Computed values

At the r²SCAN level, a V_O filled by one H in amorphous Ga-Zn-O, Ga:Zn = 5:1 (Fermi level at the conduction-band minimum, relative to ½O₂ and ½H₂) (remark: a learned potential made the glass; not checked against measurements; at some sites another trap is over 1 eV lower) shows a standard deviation of the defect formation energy across sites (q = -1) of 0.43 eV.